{"compound": "TiWGa6", "space_group": "C2/m, no. 12", "method": "DFT (PBEsol)", "remark": "doubtful: it includes the strain energy of another functional's geometry", "energy of formation [eV/atom]": -0.2}
{"compound": "GeSi3C3Sn", "space_group": "P3m1", "method": "rVV10", "energy of formation [eV/atom]": 0.0}
{"compound": "ordered In0.5Ga0.5", "space_group": "R-3m, no. 166", "method": "revPBE", "energy of formation [eV/atom]": 0.0}
{"compound": "Ca3Ni2O6", "space_group": "R-3c, no. 167", "method": "PBE+U", "energy of formation [eV/atom]": -2.3}